First-principles data

## anatase phase of TiO$_{2}$, (101) epilayer, in-plane biaxial strain -1%, space group C2/m, anatase prototype axes, monodomain, strain clamped, T = 0 K
r2SCAN+rVV10 with PBEsol's Born charges and ε∞ results
remark: this method missed its lab check
permittivity between fields of ±1 MV/cm (normal to the film): 58.3
polarization induced by 1 MV/cm (normal to the film): 5.07 μC/cm²
energy density stored at 1 MV/cm (normal to the film): 2.52 J/cm³

## gaseous GeF2Br2, name: dibromodifluorogermane
PBE0-D3(BJ)//ωB97X-D3(BJ) results
remark: not checked against measurements
adiabatic ionization energy: 10.96 eV
vertical electron affinity: 0.83 eV
adiabatic electron affinity: 2.17 eV
anion vertical detachment energy: 3.61 eV

## gas-phase dissociative electron attachment e⁻ + NiCp(allyl) → NiCp + allyl⁻
B2GP-PLYP-D3(BJ)//ωB97X-D3(BJ) results
remark: not checked against measurements
thermochemical threshold energy at 0 K: 2.89 eV

## a 4-atom W cluster on β-Si3N4(10-10) with 4.5 NH2 and 4.5 NH per nm²
r2SCAN+rVV10 results
remark: this method missed its lab check; reactions weren't searched for, so a lower one may exist
energy of a form that breaks surface bonds, relative to the lowest intact form: -0.94 eV

## hydroxylated monoclinic HfO2(-111), with 2.3 terminal OH and 2.3 bridging OH per nm², C atom (in C6H18HfN3O3; bonded to 2 H, N and O) of the adsorbed product of the step O-Hf(NMe2)3* + O3 → O-Hf(NMe2)2(NMeCH2-OOOH)* (earlier: Hf(NMe2)4 binds at O-H and loses NMe2 as HNMe2), coverage 0.76 per nm²
r2SCAN+rVV10 results
remark: the product may have lower forms
shortest bond length C-H: 1.08 Å
longest bond length C-H: 1.09 Å
bond length C-N: 1.44 Å
bond length C-O: 1.45 Å
height above the adsorbate-free surface's top heavy atom: 1.3 Å

## SiO2 on Si0.75Ge0.25(110) strained to Si, Si atom (bonded to 1 H at 1.47 Å, 2 O at 1.62 to 1.63 Å and 1 Si at 2.33 Å; 1.4 Å into the amorphous SiO2 from the interface) in a stack
PBEsol ΔSCF on HSE06 geometries results
remark: atoms' shifts narrowly missed their lab check; one small model of the interface; the frozen core made Si's shifts 12% too large in test molecules; includes this model's interface dipole
core-level Si 2p binding-energy shift (relative to the mean line inside the Si0.75Ge0.25): 1.72 eV
initial-state part of the Si 2p shift (relative to the mean line inside the Si0.75Ge0.25): 0.51 eV
final-state (screening) part of the Si 2p shift (relative to the mean line inside the Si0.75Ge0.25): 1.21 eV

## ordered Hf$_{0.5}$Zr$_{0.5}$O$_{2}$ (space group Pc, No. 7), substitutional Ga on the Hf site, polar orthorhombic phase, Hf and Zr in alternate (001) planes, charge 0, spin 1/2, about C1 symmetry, nucleus: Hf with 7 O at 2.02 to 2.36 Å, 2.36 Å from the atom with the most spin
DFT-HSE06 results
remark: a lower, rearranged state exists; the isotropic part lacks core polarization
isotropic ¹⁷⁷Hf hyperfine coupling a: -12.4 MHz
axial ¹⁷⁷Hf hyperfine coupling b (A∥ = a + 2b): -0.47 MHz

## amorphous InGaZnO$_{4}$ generated with a cooling rate of 3 K/ps, O atom (bonded to 1 In, 1 Ga and 1 Zn at 1.87 to 2.09 Å), non-defective cell, melt-quench realization 7
HSE06 on r2SCAN geometries results
remark: such values missed their lab check; a learned potential made the glass
quadrupole coupling C_Q of ¹⁷O: 4.55 MHz